DFT results

[PET-OMat-S (machine-learned potential)] tetragonal CoNiCu (space group I4mm): volume per atom = 11 A^3/atom